DFT results

With rev-vdW-DF2, we obtain for *SiFI → *SiI + *F on Mo$_3$Si(110) (Si-terminated) (remark: this method missed its lab check; a lower path, on which other bonds change too, may exist; the barrier may be too low, as DFT didn't follow the whole path) an activation energy from the adsorbed reactant of 1.05 eV.
Calculations on the formation of Mo(N(CH$_3$)$_2$)* and O* from MoO(N(CH$_3$)$_2$)* on the (111) surface of molybdenum with RPBE//rev-vdW-DF2 yield an activation energy from the adsorbed reactant of 0.88 eV.
With optB88-vdW//rev-vdW-DF2, we obtain for WO* dissociation to W* and O* on the Si-terminated (112) surface of tetragonal WSi$_2$ (remark: the same calculation in rev-vdW-DF2 missed its lab check; the saddle has no imaginary mode on a rigid slab; a much lower path may exist) an activation energy from the adsorbed reactant of 1.57 eV.
Calculations on the reaction Al(dmap)(CH3)* → Al(CH3)* + dmap* on Cu(111) (dmap: 1-dimethylamino-2-propoxide) with optB88-vdW//rev-vdW-DF2 (remark: the same calculation in rev-vdW-DF2 missed its lab check; the saddle has no imaginary mode on a rigid slab; DFT didn't follow the whole path) yield an activation energy from the adsorbed reactant of 1.57 eV.
Calculations on the elementary step CH$_3$NC(CH$_3$)NCH$_2$* + * → CH$_3$NC(CH$_3$)NCH* + H* on Ru(0001) with RPBE//rev-vdW-DF2 yield an activation energy from the adsorbed reactant of 0.51 eV and a transition-state energy relative to the gas-phase reactant of -1.23 eV.
With RPBE//rev-vdW-DF2, we obtain for the splitting of surface-bound CNH$_2$ into surface-bound CNH and one hydrogen adatom on the (001) face of beta-Mo$_2$N terminated by molybdenum and nitrogen an activation energy from the adsorbed reactant of 1.29 eV.
Calculations on the reaction NH$_2$* → NH* + H* on Ru/Si-terminated CsCl-type RuSi(110) with optB88-vdW//rev-vdW-DF2 (remark: the same calculation in rev-vdW-DF2 missed its lab check) yield an activation energy from the adsorbed reactant of 1.09 eV.
Calculations on the reaction CH3C(CH)OH* → CH3C(C)OH* + H* on Ir(111) with RPBE//rev-vdW-DF2 (remark: the top lies below the separated reactants or products) yield an activation energy from the adsorbed reactant of -0.01 eV.